DFT results

a free-standing (101) film of 6 cation layers cut from polar orthorhombic (Pmn21) HfO2 (indexed on a 3.4 × 5.1 × 3.8 Å cell, with 1 × (F⁻ added on the positive face and O replaced by F on the negative face) per 26 Å² cell) was studied in PBEsol on r²SCAN+rVV10 geometries (remark: not checked against measurements), where its bulk energy of the parent phase with respect to monoclinic P21/c bulk equals 115.1 meV per cation.
a substrate-free Hf0.5Zr0.5O2 film 3 cation layers thick, cut parallel to the (101) plane of the tetragonal P42/nmc crystal (indexed on a 3.6 × 3.6 × 5.2 Å cell, Hf and Zr in alternate planes, bare) was studied in r²SCAN on r²SCAN+rVV10 geometries (remark: not checked against measurements), where its bulk energy of the parent phase with respect to monoclinic P21/c bulk equals 114.1 meV per cation.
Within LDA on r²SCAN+rVV10 geometries, a substrate-free ZrO2 film 8 cation layers thick, cut parallel to the (100) plane of the tetragonal P42/nmc crystal (indexed on a 3.6 × 3.6 × 5.2 Å cell, with 1 H2O taken up on each face per 37 Å² cell) (remark: not checked against measurements) is found to have a bulk energy of the parent phase with respect to monoclinic P21/c bulk of 54.7 meV per cation.